Calculations on Mg₃Rh₄Bi (space group R3̄m, No. 166) with DFT-r2SCAN yield a mean Mg Bader volume of 5.3 Å3, a mean Rh Bader volume of 22.7 Å3 and a mean Bi Bader volume of 18.9 Å3.

With r2SCAN+U, we obtain for Cu₂AsPO₇ (space group Cm, No. 8) a mean Cu Bader volume of 10.1 Å3, a mean As Bader volume of 7.2 Å3, a mean P Bader volume of 2.8 Å3 and a mean O Bader volume of 13.8 Å3.

With r2SCAN+U, we obtain for ScGa2MoO6 (space group C2/c) a mean Sc Bader volume of 8.3 Å3, a mean Ga Bader volume of 8.7 Å3, a mean Mo Bader volume of 12.6 Å3 and a mean O Bader volume of 13.4 Å3.

Calculations on La₈Ge₅P (space group I4̄, No. 82) with DFT-r2SCAN yield a mean La Bader volume of 24.8 Å3, a mean Ge Bader volume of 35.2 Å3 and a mean P Bader volume of 32.7 Å3.